First-principles data

Q: What does GW (G₀W₀@PBE) give for SnPdZr (space group F-43m, No. 216) ((111) biaxial strain, ε = +1.5%)?
A: The theoretical band gap is 0.54 eV.